DFT results

| formula | case | method | remark | result |
|---|---|---|---|---|
| OH-functionalized Si(100)-(2×1) with one OH/H pair on each dimer, identically oriented throughout the row | reaction O-H* + SiH2Cl2 → O-SiH2Cl* + HCl (first ligand exchange), 1.18 nm² surface cell | transition-state theory on HSE06-D3(BJ)//r²SCAN+rVV10 with a ωB97M-V cluster correction | r2SCAN+rVV10 missed its lab check on barriers | log10(r/s⁻¹) per free site from the gas at 1 Torr and 100 °C 0.1; log10(r/s⁻¹) per free site from the gas at 1 Torr and 200 °C 0.2; log10(r/s⁻¹) per free site from the gas at 1 Torr and 300 °C 0.2; log10(r/s⁻¹) per free site from the gas at 1 Torr and 400 °C 0.2; log10 k for the surface reaction of the adsorbed reactant (k in s⁻¹, 100 °C) 5.1; log10 k for the surface reaction of the adsorbed reactant (k in s⁻¹, 200 °C) 6.5 |
| otherwise H-covered Si(001)-2×1 | reaction SiH4(g) → SiH3* + H* (dissociative adsorption) at the two atoms of one dimer (bare Ge and bare Ge), 2.36 nm² cell | transition-state theory on rev-vdW-DF2//r²SCAN+rVV10 | r2SCAN+rVV10 missed its lab check on barriers | log10(rate/s⁻¹) per free site from the gas at 1 Torr, 400 °C 0.3; log10(rate/s⁻¹) per free site from the gas at 1 Torr, 600 °C 1.1; log10(rate/s⁻¹) per free site from the gas at 1 Torr, 800 °C 1.6; log10(rate/s⁻¹) per free site from the gas at 1 Torr, 1000 °C 1.9; log10 k (s⁻¹) for barrier crossing from the adsorbed state, 400 °C 7.7; log10 k (s⁻¹) for barrier crossing from the adsorbed state, 600 °C 8.7 |